Computed values

Task: estimate the ωB97M-V//ωB97X-D3(BJ) result for the gas-phase dissociation Mo(NtBu)H⁻ → MoH⁻ + NtBu (remark: not checked against measurements; a ground state's spin is unsure).
Answer: 0 K dissociation energy 4.35 eV

Task: estimate the ωB97M-V//ωB97X-D3(BJ) result for the gas-phase dissociation i-C3F7OCH3⁺ → CH3OC(CF3)2 + F⁺ (parent molecule: heptafluoroisopropyl methyl ether) (remark: not checked against measurements).
Answer: 0 K dissociation energy 11.30 eV

Q: What does ωB97M-V//ωB97X-D3(BJ) give for the gas-phase dissociation MoEt⁺ (rearranged) → Mo + C2H5⁺ (remark: not checked against measurements)?
A: The 0 K dissociation energy is 3.32 eV.

Task: estimate the ωB97M-V//ωB97X-D3(BJ) result for the unimolecular decomposition of the free SnH$_3$I cation to H + SnH$_2$I⁺ (remark: not checked against measurements).
Answer: 0 K dissociation energy 1.54 eV

Task: estimate the ωB97M-V//ωB97X-D3(BJ) result for the gas-phase dissociation CrCl2⁺ → CrCl + Cl⁺ (remark: not checked against measurements).
Answer: 0 K dissociation energy 6.98 eV

Q: What does ωB97M-V//ωB97X-D3(BJ) give for the gas-phase dissociation Al(iPr)2⁺ → Al(iPr)⁺ + iPr (remark: not checked against measurements)?
A: The 0 K dissociation energy is 2.67 eV.

Task: estimate the ωB97M-V//ωB97X-D3(BJ) result for the unimolecular decomposition of the free AlH$_3$(AsH$_3$) cation to H + AlH$_2$(AsH$_3$)⁺ (remark: not checked against measurements).
Answer: 0 K dissociation energy 0.35 eV

Task: estimate the ωB97M-V//ωB97X-D3(BJ) result for the gas-phase dissociation MoMeF4⁺ → MoMeF3 + F⁺ (remark: not checked against measurements; a ground state's spin is unsure).
Answer: 0 K dissociation energy 12.09 eV

Q: What does ωB97M-V//ωB97X-D3(BJ) give for the gas-phase dissociation Mo(EtCp)2H2⁺ → Mo(EtCp)H2 + EtCp⁺ (remark: not checked against measurements; a ground state's spin is unsure)?
A: The 0 K dissociation energy is 6.88 eV.

Q: What does ωB97M-V//ωB97X-D3(BJ) give for the gas-phase dissociation GaH2⁻ → GaH + H⁻ (remark: not checked against measurements)?
A: The 0 K dissociation energy is 2.04 eV.

Q: What does ωB97M-V//ωB97X-D3(BJ) give for the gas-phase dissociation HfCp2F⁺ → HfCp2⁺ + F (remark: not checked against measurements)?
A: The 0 K dissociation energy is 6.33 eV.

Task: estimate the ωB97M-V//ωB97X-D3(BJ) result for the gas-phase dissociation MoMeCl⁻ → MoMe + Cl⁻ (remark: not checked against measurements).
Answer: 0 K dissociation energy 1.99 eV